First-principles data

## single Cu atom adsorbed on the Ir(111) surface at 1/4 ML C coverage
r²SCAN+rVV10 results
remark: the added element's arrangement is assumed
distance to the nearest Ir atom (at the easiest hop's saddle): 2.44 Å
height above the clean surface's outermost atom (at the easiest hop's saddle): 0.87 Å
Bader charge (at the easiest hop's saddle): 0.44 e
magnitude of its Hirshfeld spin moment (at the easiest hop's saddle): 0.00 μB